First-principles data

Q: What does rev-vdW-DF2 give for triclinic AgC2Se2O6F6 (P-1)?
A: The mean atomic volume is 15.1 A^3/atom.

Task: estimate the DFT-r2SCAN result for trigonal In2CoNi2 (P3m1) (remark: doubtful: it includes the strain energy of another functional's geometry).
Answer: enthalpy of formation 0.03 eV/atom

Q: What does DFT-HSE06 give for Ga2Se2Te (I41md) (+1.5% biaxial strain in the (001) plane, other dimensions held) (remark: doubtful)?
A: The direction-averaged hole mass mh (harmonic mean) is 0.543 mₑ.

Q: What does DFT-PBEsol give for trigonal SnZn2Co3 (P-3m1)?
A: The lattice parameter along the a axis is 4.114 Å, the lattice parameter c is 5.071 Å, the volumetric mass density is 9.525 g/cm³ and the mean nearest-neighbour distance is 2.464 Å.